DFT results

Calculations on the reaction SiBr2Cl2* → SiBrCl2* + Br* on Si-terminated HfSi(210) (axes b < c < a) with RPBE//rev-vdW-DF2 (remark: not checked against measurements) yield a reaction energy (each species adsorbed separately) of -1.99 eV.
With optB88-vdW//rev-vdW-DF2, we obtain for the reaction MoOI3* → MoOI2* + I* on Mo/Si-terminated tetragonal MoSi2(110) (remark: this method puts whole depositions too far uphill) a reaction energy (each species adsorbed separately) of 0.03 eV.
Calculations on the elementary step H2O* → OH* + H* on F-covered Mo(321) with 10.8 preadsorbed F atoms per nm² (simulation cell of 1.11 nm² in the surface plane) with rev-vdW-DF2 (remark: not checked against measurements) yield a reaction energy (each species adsorbed separately) of -0.84 eV.
Calculations on the transfer of one hydrogen atom from Si2H6* to the surface, leaving SiH3SiH2*, on CoSi(100) (Co/Si-terminated, 3.4 preadsorbed CO/nm²) (simulation cell of 1.17 nm² in the surface plane) with optB88-vdW//rev-vdW-DF2 (remark: not checked against measurements; it may split as it lands) yield a reaction energy (each species adsorbed separately) of -0.40 eV.
With r²SCAN+rVV10//rev-vdW-DF2, we obtain for Ir(Me-amd)(CO)2(ads) → Ir(CH3NC(CH3)NCH2)(CO)2(ads) + H(ads) on the Ir(111) surface precovered with 23.6 B atoms per nm² (1.61 nm² cell, Me-amd: N,N'-dimethylacetamidinate) (remark: this method puts whole depositions too far uphill; the surface itself rearranges; the layer rearranges into a higher form than its reference, and a lower one may exist; the search may have missed a lower arrangement of the layer) a reaction energy (each species adsorbed separately) of -2.50 eV.
With rev-vdW-DF2, we obtain for the reaction AlCl* + H* → Al* + HCl* on Al-terminated D023-ZrAl3(110) (remark: this method puts whole depositions too far uphill) a reaction energy (each species adsorbed separately) of 1.50 eV.
Calculations on the reaction Al(CH3)* → Al* + CH3* on Al/Rh-terminated RhAl(110) precovered with 4.0 Cl per nm² (1.01 nm² cell) with rev-vdW-DF2 (remark: this method puts whole depositions too far uphill; the layer rearranges into a higher form than its reference, and a lower one may exist; an adsorbed state may be short-lived) yield a reaction energy (each species adsorbed separately) of 1.43 eV.
With r²SCAN+rVV10, we obtain for the reaction Si-Si + HCl → Si-Cl + H-Si of one molecule with one Si-Si bond in hydrogenated amorphous silicon, with 10% H (modelled as H12Si108) (at one 2.41 Å bond picked as typical, with the attacked Si bonded to 4 Si, and the leaving Si to 4 Si at angles of 90°, 107° and 118° to the bond) (remark: this method missed its lab check on reaction energies; a learned potential made the glass; some cells of the glass have a lower form) a reaction energy (from the free gas and the empty glass, negative if favourable) of -0.54 eV.
With r²SCAN+rVV10//rev-vdW-DF2, we obtain for the reaction Mo(NH3)Cp2* → Mo(NH3)(Cp)* + (Cp)* on Mo/N-terminated β-Mo2N(001) (remark: this method puts whole depositions too far uphill; an adsorbate's ring lies on the surface, and has nearly left its metal) a reaction energy (each species adsorbed separately) of 0.12 eV.
With r²SCAN+rVV10//rev-vdW-DF2, we obtain for the reaction Ni(CH3CH(CH2)CH3)Cl* + H* → NiCl* + CH3CH(CH3)CH3* on Al-terminated Ni2Al3(10-11) (remark: this method puts whole depositions too far uphill) a reaction energy (each species adsorbed separately) of 0.17 eV.
Calculations on the surface reaction N2O* → N2* + O* over Ru(0001) at a Me-amd coverage of 3.1 per nm² (1.59 nm² cell, Me-amd: N,N'-dimethylacetamidinate) with RPBE//rev-vdW-DF2 (remark: not checked against measurements) yield a reaction energy (each species adsorbed separately) of -3.07 eV.
With rev-vdW-DF2, we obtain for the reaction Ru(acac)3* → Ru(acac)2* + acac* on Al/Ru-terminated RuAl(110) (acac: acetylacetonate) (remark: this method puts whole depositions too far uphill) a reaction energy (each species adsorbed separately) of -1.10 eV.
Calculations on the reaction Si3H8* → SiH3SiHSiH3* + H* on Si-terminated MnP-type RhSi(011) (axes b < a < c) precovered with 4.4 CH2CHCH2 per nm² (simulation cell of 1.58 nm² in the surface plane) with rev-vdW-DF2 (remark: not checked against measurements; the layer rearranges into a higher form than its reference, and a lower one may exist; a pose with a barely broken bond is lower; an adsorbed state may be short-lived) yield a reaction energy (each species adsorbed separately) of -0.43 eV.
Calculations on the etch step *Al + *NH2 + HBr(g) → *Al-Br + NH3(g) (HBr turning NH2 into NH3; once the site has reacted with 1 HBr) on AlN(10-10), with one F on each top Al and one H on each top N (0.93 nm² cell) with rev-vdW-DF2//r²SCAN+rVV10 (remark: not checked against measurements; includes the relief of any strain from the step before; the reference surface relaxed to a lower form) yield a reaction energy (from the separated reactants to the separated products) of 0.47 eV and a reaction energy (from the separated reactants to the adsorbed products, before desorption) of 2.41 eV.
Calculations on the reaction Co(acac)2* + O* → Co(acac)* + CH3C(O)2CHC(CH3)O* on Co(0001) (acac: acetylacetonate) with optB88-vdW//rev-vdW-DF2 (remark: this method puts whole depositions too far uphill) yield a reaction energy (each species adsorbed separately) of 1.14 eV.
Calculations on PtF6(a) + Si(CH3)3(a) → PtF5(a) + SiF(CH3)3(a) on a Pt(111) surface with r²SCAN+rVV10//rev-vdW-DF2 (remark: this method puts whole depositions too far uphill) yield a reaction energy (each species adsorbed separately) of -1.23 eV.
Calculations on CH3OH(ads) → CH2OH(ads) + H(ads) on acetylacetonate-covered Rh(111) (1.3 ligands/nm²) (1.57 nm² cell, acac: acetylacetonate) with RPBE//rev-vdW-DF2 (remark: not checked against measurements) yield a reaction energy (each species adsorbed separately) of 0.20 eV.
With RPBE//rev-vdW-DF2, we obtain for breakdown of CHCHCH already adsorbed on Co/Si-terminated CoSi2(110) into C2H2* and CH* (remark: not checked against measurements) a reaction energy (each species adsorbed separately) of 0.76 eV.
With r²SCAN+rVV10//rev-vdW-DF2, we obtain for the reaction CCHCHCC* → CHCHC* + C2* on Sc/Si-terminated ScSi(010) (axes c < a < b) (remark: not checked against measurements) a reaction energy (each species adsorbed separately) of -0.25 eV.
Calculations on the etch step (*Si)2(*SiH)SiH + H(g) → (*Si)2SiH2 + *SiH• (H• breaking the Si-Si dimer bond; biaxially strained by +2%) on Si(100)-(2×1):H with one H per dimer atom (periodic slab with a lateral area of 1.23 nm²) with HSE06-D3(BJ)//r²SCAN+rVV10 with a ωB97M-V cluster correction (remark: not checked against measurements) yield a reaction energy (from the separated reactants to the product) of -1.33 eV.
Calculations on Ni(PF3)3_ad → Ni(PF3)2_ad + PF3_ad on NiSi(010) (Ni/Si-term., b < a < c) with r²SCAN+rVV10//rev-vdW-DF2 (remark: this method puts whole depositions too far uphill; the surface itself rearranges) yield a reaction energy (each species adsorbed separately) of -0.65 eV.
With optB88-vdW//rev-vdW-DF2, we obtain for the reaction AlH(CH3)2* → Al(CH3)2* + H* on Al-terminated γ-TiAl(110) precovered with 17.5 Al per nm² (simulation cell of 1.37 nm² in the surface plane) (remark: this method puts whole depositions too far uphill; an adsorbed state may be short-lived) a reaction energy (each species adsorbed separately) of 0.33 eV.
With r²SCAN+rVV10//rev-vdW-DF2, we obtain for Si3H8(ads) → SiH3SiHSiH3(ads) + H(ads) on TaSi2(10-12) (Si termination, Br precoverage 7.9 nm⁻²) (simulation cell of 1.53 nm² in the surface plane) (remark: not checked against measurements; the surface itself rearranges; an adsorbed state may be short-lived; it may split as it lands; the layer has a lower arrangement that the search missed; may include a further rebuilding of the surface) a reaction energy (each species adsorbed separately) of 0.52 eV.
Calculations on the reaction B-O + HCl → B-Cl + H-O of one molecule with one B-O bond in BSG (Si30B8O72, B:Si = 4:15) (lowest value found among bonds of this type) with PBE0-D3(BJ) on r²SCAN+rVV10 geometries (remark: the same calculation in r2SCAN+rVV10 missed its lab check on reaction energies; the glass is a bond-switching model) yield a reaction energy (from the free gas and the empty glass, negative if favourable) of -0.43 eV.
Calculations on the reaction Al(CH3)I* → Al(CH3)* + I* on Al/Cu-terminated η2-CuAl(001) (axes b < c < a) with RPBE//rev-vdW-DF2 (remark: this method puts whole depositions too far uphill) yield a reaction energy (each species adsorbed separately) of -0.14 eV.
Calculations on the etch step (*F)(*O)2(*OH)GaF2 → the surface without it + GaF3(g) (GaF3 leaving; once the site has reacted with 3 HF) on clean β-Ga2O3(010) surface (periodic slab with a lateral area of 1.37 nm²) with rev-vdW-DF2//r²SCAN+rVV10 (remark: not checked against measurements; other bonds change too; the surface is metastable, as it has a lower form) yield a reaction energy (to the separated products) of 3.33 eV and a desorption energy of the gaseous product of 2.67 eV.
Calculations on the reaction Sr-O + HCl → Sr-Cl + H-O of one molecule with one Sr-O bond in amorphous SrTiO3 (mean over 3 typical bonds) with rev-vdW-DF2 on r²SCAN+rVV10 geometries (remark: the same calculation in r2SCAN+rVV10 missed its lab check on reaction energies; a learned potential made the glass; the search is unsure in glasses with a metal; at some sites the attacked bond doesn't fully break; at some sites it includes a lasting rearrangement of the glass) yield a reaction energy (from the free gas and the empty glass, negative if favourable) of -0.16 eV.
Calculations on the reaction Al(N(CH3)2)(acac)* → Al(N(CH3)2)* + acac* on Al/Cu-terminated θ-CuAl2(101) (acac: acetylacetonate) with optB88-vdW//rev-vdW-DF2 (remark: this method puts whole depositions too far uphill) yield a reaction energy (each species adsorbed separately) of 0.84 eV.
Calculations on the etch step (*N)2(*NH)Si(CF3) + HF(g) + H2O(g) → (*N)2SiF(CF3) + *NH2 + H2O(g) (HF breaking the Si-N back bond (to *NH), with H2O as the proton's relay) on β-Si3N4(0001) with a mixed termination of 6.0 NH2 nm⁻² and 6.0 NH nm⁻² (periodic slab with a lateral area of 1.50 nm²) with HSE06-D3(BJ)//r²SCAN+rVV10 (remark: not checked against measurements; the path runs on past a lower adduct) yield a reaction energy (from the separated reactants to the separated products) of 1.34 eV, a reaction energy (from the separated reactants to the adsorbed products, before desorption) of 0.97 eV and a desorption energy of the gaseous product of 0.37 eV.
Calculations on the etch step (*Ge)(*Si)SiF2 + H(g) → (*Ge)SiHF2 + *Si• (H• breaking the Si-Si back bond; once the site has reacted with 1 F2) on F-terminated Si0.5Ge0.5(100)-(2×1) with one F per dimer atom (at a site with one Si that starts bonded to F at 1.59, F at 1.59, Si at 2.34 and Ge at 2.38 Å, whose 2.34 Å bond breaks, 1.22 nm² cell) with HSE06-D3(BJ)//r²SCAN+rVV10 with a ωB97M-V cluster correction (remark: not checked against measurements; one random arrangement of the alloy) yield a reaction energy (from the separated reactants to the product) of -1.35 eV.
With RPBE//rev-vdW-DF2, we obtain for the reaction Ti(N(CH3)2)2Cl2* + Si* → Ti(N(CH3)2)2Cl* + SiCl* on Si/Ti-terminated Ti5Si3(0001) (remark: this method puts whole depositions too far uphill; the program warned about an electronic state) a reaction energy (each species adsorbed separately) of 0.01 eV.
With rev-vdW-DF2//r²SCAN+rVV10, we obtain for the ligand transfer Cl* + Al(CH3)3 → CH3* + AlCl(CH3)2, which hands CH3 to a top Hf atom (originally bonded to 4 O and 3 Cl) on Cl-terminated (-111) surface of monoclinic HfO2 with 9.2 Cl atoms per nm² (lateral cell area of 1.31 nm²) (remark: not checked against measurements; a far lower form of the product probably exists; includes the strain of a crowded layer) a reaction energy (from the separated reactants to the separated products) of 0.28 eV, a reaction energy (from the separated reactants to the adsorbed products, before desorption) of -0.10 eV and a desorption energy of the gaseous product of 0.38 eV.